Simulation summary

Within rev-vdW-DF2, InGa5TeS5 in Cm, no. 8 is found to have an E_f of -0.62 eV atom⁻¹.
IrRh (110) in Pmmn, no. 59 (8.8 Å slab) was studied in LDA, where its E_vac − EF equals 5.71 eV.
A neutral vacancy on the Mg sublattice (V_{Mg}) in Mg2NiAg in Fm-3m, no. 225 (vs. pure elements, 32 atoms/cell) was studied in r2SCAN, where its defect formation enthalpy ΔHf equals 2.05 eV.
Within mBEEF, ordered K0.5Li0.5Br (010) in Cmcm, no. 63 (14.5 Å slab) (remark: doubtful: it includes the strain energy of another functional's geometry) is found to have a surface energy per unit area of 0.27 J/m2.
Within r2SCAN, a sheet of MnNiS4 in C2/m (2 layers) is found to have an E_vac − EF of 5.93 eV.
Within PBEsol, Li3PS3O in Cm, no. 8 is found to have an average electronic part of the relative permittivity of 4.155 and a polarization-averaged long-wavelength refractive index of 2.038.
The (001) surface of SnGe in P21 (15.1 Å film, hydrogen-capped) was studied in LDA (remark: doubtful: it includes the strain energy of another functional's geometry), where its surface energy referenced to the bulk and molecular H2 equals 0.446 J/m2.
Within HSE06, the (100) surface of Ag5Ga4 in I4/mmm (9.9 Å film) (remark: doubtful: it includes the strain energy of another functional's geometry) is found to have a surface energy per unit area of 0.66 J/m2.
Within PBEsol, V substituting for Mo (next to 1 Mo, 3 Ta and 4 W) in Ta2W3Mo4 in P-3m1 (1 in 16) is found to have a DOS within ~0.4 eV of EF of 0.436 states/eV per atom.
Within PET-OMat-S (machine-learned potential), Ti2Rh (110) in I4/mmm, no. 139 (8.6 Å slab) is found to have a surface energy per unit area of 1.86 J/m2.
Ba3SrIr2O9 in P-3m1, no. 164 was studied in r2SCAN, where its E_f equals -2.08 eV atom⁻¹.
Within PBEsol, Nb2FeB2 in P4/mbm, no. 127 is found to have a DOS within ~0.4 eV of EF of 0.527 states/eV per atom, a spin polarisation of the electronic states near the Fermi level of 37.48 %, a largest local magnetic moment (spin contribution) of 1.611 μ_B and an orbital part of the moment on the most strongly magnetic element of 0.043 μ_B.
Sc4IrCu2In (11-20) in R-3m, no. 166 (11.6 Å slab) was studied in r2SCAN, where its E_vac − EF equals 3.67 eV.
Within PBEsol, Au substituting for Rh in TiIr6Rh in Fm-3m (1 in 4) is found to have a DOS within ~0.4 eV of EF of 0.866 states/eV per atom.
The (010) surface of Hf2Se3 in C2/c (22.3 Å film) was studied in HSE06 (remark: doubtful: it includes the strain energy of another functional's geometry), where its surface energy per unit area equals 0.59 J/m2.
Within PET-OMat-S (machine-learned potential), Ti5Ru6Al in Immm, no. 71 is found to have a B0 of 203 GPa.
Within LDA, a two-dimensional structure of SnSSe in C2/c, no. 15 (3-layer) is found to have a harmonic mean of the directional hole effective masses of 0.444 m_e.
Within PBEsol, AgCu4Zn5 (110) in P4/mmm, no. 123 (6.0 Å slab) is found to have a DOS within ~0.2 eV of EF of 0.356 states/eV per atom.
A Ga-on-Li substitution (Ga_{Li}) in ferroelectric LiNbO3 (site fraction 1/8) was studied in r2SCAN+D3(BJ) (remark: doubtful: the moment doesn't fit the electron count, so bands are partly filled on this k-mesh), where its total spin magnetic moment of the cell equals 1.407 μ_B and its largest local magnetic moment (spin contribution) equals 0.129 μ_B.
A neutral W-on-Nb antisite (site 2 of 2) in Zr2Nb2WC5 in Cm (30-atom cell) was studied in r2SCAN, where its mean radial displacement of the defect's first coordination shell (positive outward) equals -0.025 Å and its maximum atomic displacement in the host lattice equals 0.028 Å.
Within r2SCAN, a Sc-on-Y substitution (Sc_{Y}) (next to 3 As and 3 Te) in Y3AsTe2 in P-3m1, no. 164 (site fraction 1/12) is found to have a length of lattice vector a of 4.232 Å, a unit cell dimension c of 10.62 Å, an average bond length at the dopant site (6 nearest neighbors) of 2.943 Å and a change in cell volume per atom of -1.103 %.
Mo5WIr4Ni2 in Cm was studied in MACE-MPA-0 (machine-learned potential), where its V/N equals 14.4 Å^3/atom.
Within v2-sregTM, Co2AlSi2 in P-3m1 is found to have a DOS within ~0.4 eV of EF of 0.336 states/eV per atom.
Within r2SCAN, MgZr2Sn (100) in I4/mmm, no. 139 (4.3 Å slab) is found to have an avg. NN distance rNN of 3.009 Å, a film thickness (nucleus to nucleus) of 2.606 Å and a minimum interatomic distance of 2.981 Å.
Ge6SiC (010) in Cm, no. 8 (9.4 Å slab) was studied in r2SCAN, where its EA equals 4.62 eV.
KTlCdSnTe4 (010) in I222, no. 23 (12.6 Å slab) was studied in HISS (remark: doubtful: it includes the strain energy of another functional's geometry), where its surface energy per unit area equals 0.15 J/m2.
A neutral In-on-Ga antisite (site 2 of 2) in InGa3Al2N6 in C222 (24-atom cell) was studied in GW (G₀W₀@HSE06), where its calculated widest gap in the density of states around EF equals 3.342 eV and its calculated energy gap between occupied and unoccupied states equals 3.342 eV.
Within SevenNet-l3i5 (machine-learned potential), KRhTe2 in R3m, no. 160 is found to have a B0 of 40 GPa.
MgCdZnSe3 (010) in Imm2, no. 44 (8.3 Å slab) was studied in HISS, where its EA equals 3.59 eV.
Within r2SCAN, a Li-on-Au substitution (Li_{Au}) in L10 AuCu in P4/mmm, no. 123 (site fraction 1/16) is found to have a DOS within ~0.4 eV of EF of 0.281 states/eV per atom.
Within r2SCAN+rVV10, Pb4Sn4Se2SbTe5 in Cm, no. 8 (distant pair) is found to have a binding energy Eb of the defect pair (negative for attraction) of 0.273 eV.
Within r2SCAN+SOC, neutral antisite vanadium on the Ru sublattice in V7Ru in Im-3m, no. 229 (periodic cell with 32 atoms) is found to have a DOS within ~0.4 eV of EF of 1.315 states/eV per atom.